At the r2SCAN meta-GGA level, a phosphorus interstitial defect in CoSi (P2₁3, no. 198) (preferred site: substitutional P_Si with a Si_Co antisite and an off-lattice Co, nearest neighbours of P: 6 Co, 2 Si) shows a Bader charge of P of -0.35 e and a Bader volume of P of 11.6 Å³.
According to r2SCAN meta-GGA, Pd on Ga's site in zinc-blende GaP (F-43m) (charge -3) has a Bader charge of P (mean over 4 atoms 2.3 Å from the defect's centre) of -0.63 e and a Bader charge of Ga (mean over 11 atoms 3.8 Å from the defect's centre) of 0.77 e.